compound, space group, method, result
SrV3O8, C2/m, HSE06, electronic dielectric constant 4.12; refractive index n 2.03; optical anisotropy Δn 0.194; sub-bandgap reflectance 0.115; α_e 20.6 Å³ per formula unit
Ba3CaO6Rh, "R-3c, No. 167", PBEsol+U, electronic dielectric constant 5.83; ionic dielectric constant ε_ion 10.9; refractive index n 2.41; optical anisotropy Δn 0.067; sub-bandgap reflectance 0.172; α_e 25.4 Å³ per formula unit
HO5PSi, "C2/c, No. 15", r2SCAN, electronic dielectric constant 2.78; refractive index n 1.67; optical anisotropy Δn 0.034; sub-bandgap reflectance 0.063; α_e 6.28 Å³ per formula unit; wavenumber of the highest-lying longitudinal polar phonon 3656 1/cm
Cs2Hg3I8, "Cm, No. 8", HSE06, electronic dielectric constant 4.07; refractive index n 2.02; optical anisotropy Δn 0.059; sub-bandgap reflectance 0.114; α_e 69.9 Å³ per formula unit
La2MgSnO6, P21/c, HSE06, electronic dielectric constant 4.02; refractive index n 2.00; optical anisotropy Δn 0.034; sub-bandgap reflectance 0.112; α_e 15.5 Å³ per formula unit
GeHgSe, "P3m1, No. 156", HSE06, electronic dielectric constant 10.9; refractive index n 3.31; optical anisotropy Δn 0.164; sub-bandgap reflectance 0.287; α_e 15.0 Å³ per formula unit
InSe3, "P1, No. 1", HSE06, electronic dielectric constant 7.68; refractive index n 2.77; optical anisotropy Δn 0.377; sub-bandgap reflectance 0.221; α_e 18.9 Å³ per formula unit
FeLi3N2, "Ibam, No. 72", r2SCAN and HSE06, electronic dielectric constant 5.55; ionic dielectric constant ε_ion 5.07; refractive index n 2.36; optical anisotropy Δn 0.493; sub-bandgap reflectance 0.163; α_e 7.92 Å³ per formula unit